gaseous AsH2(OiPr), name: isopropoxyarsine
functional: PBE0-D3(BJ)//ωB97X-D3(BJ)
remark: not checked against measurements; the ion is at best metastable
adiabatic ionization energy: 8.76 eV
adiabatic electron affinity (AEA): -0.23 eV
anion vertical electron detachment energy (VEDE): 1.06 eV

titanium nitride [Fm$\bar{3}$m], randomly placed N vacancies, 12% of N sites, equivalent to 5.8 per 100 total lattice sites, no thermal vibrations, isotropic average
functional: LDA + Kubo-Greenwood on PBEsol geometries
remark: not checked against measurements
residual resistivity ρ$_{0}$: 77.8 uOhm cm
residual electrical resistivity normalized by defect concentration: 13 μΩ cm per % of sites

otherwise clean (10$\bar{1}$0)-oriented AlN surface, reaction NH3(g) + H* → NH2* + H2(g) (exchange with a surface group; the molecule's H atom bonds to the surface group's H atom, and the rest of the molecule stays on the surface) at a surface Al atom, 1.23 nm² simulation cell
functional: r2SCAN+rVV10
ΔE$_{ZPE}$ of adsorption, prior to reaction: 0.13 eV
ZPE correction to the reaction energy, separated reactants → separated products: -0.16 eV

a free neutral Sc atom, lowest spin-unrestricted state found
functional: scalar-relativistic r2SCAN
net number of unpaired spins: 1
highest occupied orbital energy: -3.69 eV

AlClI$_{3}$ on the mixed aluminum/nickel-terminated NiAl (110) surface
functional: RPBE//rev-vdW-DF2
remark: the same calculation in rev-vdW-DF2 missed its lab check; an adsorbate has partly split
formation energy ΔE$_{f}$ with respect to solid aluminum and gaseous HCl, HI and H$_{2}$: -4.41 eV

low-density a-InGaZnO$_{4}$ (5.24 g/cm³) with interstitial H, independent structural model 7 with 168 atoms
functional: DD-PBE0 + transition-state theory with r2SCAN prefactors
remark: a learned potential made the glass; the activation energy is too high, to judge by measurements
log10 of the defect diffusion coefficient in cm²/s at 100 °C, with the Fermi level at the CBM and trapping at charge -1: -27.8
log10 of the defect diffusion coefficient in cm²/s at 200 °C, with the Fermi level at the CBM and trapping at charge -1: -22.0
log10 of the defect diffusion coefficient in cm²/s at 300 °C, with the Fermi level at the CBM and trapping at charge -1: -18.2
log10 of the defect diffusion coefficient in cm²/s at 400 °C, with the Fermi level at the CBM and trapping at charge -1: -15.5

cleavage of adsorbed SiFI$_{2}$ into adsorbed SiFI and one I adatom on the Si-terminated (021) face of TiSi$_{2}$ in the C49 structure (lattice constants ordered a < c < b)
functional: RPBE//rev-vdW-DF2
remark: not checked against measurements
ΔE$_{r}$ (each adsorbed species calculated separately): -0.75 eV

gas-phase reaction Si(CH3)3(OC(CH3)(CHC(CH3)(O))) → Hacac + Si(CH2)(CH3)2, Hacac: acetylacetone (enol)
functional: PBE0-D3(BJ)
remark: not checked against measurements
reaction enthalpy at 298 K: 263.0 kJ/mol
ΔS$_{rxn}$ (298 K, 1 bar): 172 J/(mol K)

non-crystalline In–Ga–Zn oxide with [In]:[Ga]:[Zn] = 10:1:1, In atom (bonded to 5 O at 2.04 to 2.22 Å), defect-free, melt-quenched sample 4
functional: LAK on r2SCAN geometries
remark: such values missed their lab check, which had only other elements; a learned potential made the glass; the sign means little, as η is near 1
¹¹⁵In quadrupolar coupling constant C_Q: 141 MHz

5-layer stack of MoS2 in AbA BcB CbC BcB CbC stacking, site letters run upward through the stack, cations lowercase and anions uppercase
functional: HSE06 on r2SCAN+rVV10 geometries
remark: not checked against measurements
computed E$_{g}$: 1.51 eV

freestanding ZrO$_{2}$ membrane with (112) faces and 8 cation layers, derived from the tetragonal P42/nmc polymorph, top and bottom surfaces each with 3 H$_{2}$O added per 37 Å², Miller indices of the 3.6 × 3.6 × 5.2 Å cell
functional: one-shot HSE06 on r2SCAN+rVV10 orbitals and geometries
remark: not checked against measurements; it may have no barrier to the lower form; some molecules are loosely bound and turn easily; sensitive to the arrangement of H; only metastable; the k-mesh can miss a band edge
χ (bulk CBM, two-surface average): 2.16 eV

organosilicate glass (SiCOH) with CH3/Si = 2/3 (Si$_{27}$C$_{18}$O$_{45}$H$_{54}$ model), reaction Si-CH3 + HF → Si-F + CH4 of one molecule with one Si-CH3 bond, at one 1.84 Å bond picked for a low product, with the attacked Si bonded to 3 O and 1 C, and the leaving C to 3 H and 1 Si at angles of 107°, 112° and 113° to the bond, in the product
functional: r2SCAN+rVV10
remark: the glass is a bond-switching model
distance of the molecule's fluorine atom from the attacked silicon atom: 1.59 Å

wurtzite AlN containing 8.33 at.% boron relative to total cations, (0001) film, -2% biaxial strain, one Al$_{44}$B$_{4}$N$_{48}$ SQS, lowest-barrier unconstrained switching path found, 48 f.u.
functional: HSE06 on r2SCAN+rVV10 geometries
remark: not checked against measurements
ΔE$_{sw}$ (switching barrier): 88.7 meV per formula unit

β-Si3N4(0001) with 6.0 NH2 and 6.0 NH per nm², C atom (in C5H13O2Si; bonded to 3 H and C) of the adsorbed product of the step N-H* + Si(nPr)(OMe)3 → N-Si(nPr)(OMe)2* + MeOH, coverage 0.67 per nm²
functional: r2SCAN ΔSCF on r2SCAN+rVV10 geometries
remark: not checked against measurements; the product may have lower forms
core-level C 1s binding-energy shift (relative to C bonded to 3 H and C in gaseous Si(nPr)(OMe)3): -1.02 eV
initial-state part of the C 1s shift (relative to C bonded to 3 H and C in gaseous Si(nPr)(OMe)3): -0.22 eV
final-state (screening) part of the C 1s shift (relative to C bonded to 3 H and C in gaseous Si(nPr)(OMe)3): -0.80 eV

isolated Xe⁰–Re⁰ atom pair, lowest state found, E(AB) − E(A) − E(B)
functional: scalar-relativistic r2SCAN
remark: not checked against measurements
interaction energy at a separation of 0.9 Å: 508.2 eV
interaction energy at a separation of 1 Å: 326.1 eV
interaction energy at a separation of 1.1 Å: 212.9 eV

NHNH adsorbed on Rh(111) precovered with 11.9 F per nm², 1.01 nm² cell
functional: RPBE//rev-vdW-DF2
remark: the same calculation in rev-vdW-DF2 missed its lab check on clean surfaces
adsorbate binding energy (negative = attractive): -1.50 eV
weakening of adsorption relative to the clean surface (positive if weaker): -0.42 eV

osmium monosilicide [Pm$\bar{3}$m], vacancy on the Si sublattice (V$_{\mathrm{Si}}$)
functional: r2SCAN
remark: not checked against measurements; uses lower magnetic states in which it wasn't relaxed
migration volume: 6.9 Å3
Vineyard attempt frequency: 0.59 THz
imaginary mode frequency at the transition state (absolute value): 5.3 THz

SiO2 on Si3N4, O vacancy (charge 0; 1.4 Å into the amorphous SiO2 from the interface; nearest its centre are N at 0.1 Å, Si at 1.6 Å and Si at 1.7 Å) in a stack
functional: PBEsol on HSE06 geometries
remark: atoms' shifts narrowly missed their lab check; one small model of the interface; atoms move off their sites
initial-state N 1s XPS shift produced by the defect at a single atomic site 0.1 Å from its center: -1.10 eV
initial-state Si 2p XPS shift produced by the defect at a single atomic site 1.6 Å from its center: -0.82 eV
initial-state Si 2p XPS shift produced by the defect at a single atomic site 1.7 Å from its center: -0.36 eV
initial-state O 1s BE shift due to the defect for the atom with the lower of 2 distinct values 2.7 Å from its center: -0.31 eV
defect-induced O 1s XPS binding energy shift in the initial-state approximation for the one atom of the higher-valued of 2 types located 2.7 Å from the center of the defect: 2.28 eV
initial-state N 1s XPS shift produced by the defect at a single atomic site 2.7 Å from its center: -0.26 eV

clean Ru(0001), reaction Ru(EtCp)2 → C14H17Ru* + H* (by C-H scission; Ru(EtCp)2 = bis(ethylcyclopentadienyl)ruthenium) at a full inhibitor layer of butylphosphonic acid (bound by BuPO3H2 → PC4H10O3* + ½ H2; 5.7 per nm²), less one molecule per cell,, supercell area 1.57 nm², p$_{gas}$ = 10 Pa
functional: transition-state theory on r2SCAN+rVV10
remark: not checked against measurements; the reference layer relaxed to a lower form; with estimated vibrations
activation energy of the reaction from the adsorbed state, from the local Arrhenius slope at 250 °C: 1.78 eV
log10 of the frequency factor for reaction of the adsorbed molecule in s⁻¹ at 250 °C: 12.8
log k (base 10, k in s⁻¹) for the surface reaction from the adsorbed state at 250 °C: -4.3
log10 of the reverse rate constant in s⁻¹ at 250 °C: 12.8
log10 of the reaction probability at 250 °C: -17.0

wurtzite AlN with Lu on 33.3% of the cation sites, (0001) film at +3% biaxial strain, one quasi-random Al32Lu16N48 cell
functional: r2SCAN
remark: not checked against measurements
lattice parameter a: 3.415 Å
cell parameter c: 4.949 Å

monoclinic HfO2 [P21/c], interstitial F next to interstitial H, charge +1, C1 symmetry
functional: RPBE at r2SCAN's lattice
H–O bond length at the defect: 0.978 Å
d(H···O) from the defect H to the closest acceptor it faces: 1.868 Å
minimum F-O bond distance at the defect site: 2.186 Å

reaction of adsorbed NH with adsorbed O to give adsorbed OH and adsorbed N on the (110) surface of CoAl terminated by both Al and Co
functional: optB88-vdW//rev-vdW-DF2
remark: not checked against measurements
ΔE$_{r}$ (each adsorbed species calculated separately): 0.56 eV

gaseous W(NtBu)(NMe2), name: (tert-butylimido)(dimethylamido)tungsten
functional: binary-encounter-Bethe (BEB) theory on Hartree-Fock orbitals with an ωB97M-V threshold
remark: not checked against measurements; its ionization threshold is unsure; Hartree-Fock's electronic state may differ from DFT's; a ground state's spin is unsure
rate coefficient for ionization by electron impact (Maxwell–Boltzmann distribution, k_BT_e = 2 eV): 1e-15 m³/s
rate coefficient for ionization by electron impact (Maxwell–Boltzmann distribution, k_BT_e = 3 eV): 6.4e-15 m³/s
rate coefficient for ionization by electron impact (Maxwell–Boltzmann distribution, k_BT_e = 5 eV): 3.7e-14 m³/s
rate coefficient for ionization by electron impact (Maxwell–Boltzmann distribution, k_BT_e = 10 eV): 1.8e-13 m³/s

Si(100)-(2×1), with one H on each dimer atom, then modified (added HCl: 3.4 per nm²), recoil ejection of SiCl3 from the surface, kick along the outward normal to the group SiCl3 as a whole, which has 1 Si-Si bond to the surface and whose Si lies 1.19 Å below the highest atom, 1.18 nm² cell at 0 K, one trajectory after a recoil of 4.373 eV
functional: r2SCAN molecular dynamics
E$_{k}$ of SiCl$_{3}$ normal to the surface (t = 20.59 fs): 3.73 eV
E$_{k}$ of SiCl$_{3}$ normal to the surface (t = 44.79 fs): 2.66 eV
E$_{k}$ of SiCl$_{3}$ normal to the surface (t = 73.39 fs): 1.61 eV
E$_{k}$ of SiCl$_{3}$ normal to the surface (t = 112.99 fs): 0.64 eV
E$_{k}$ of SiCl$_{3}$ normal to the surface (t = 189.99 fs): 0.17 eV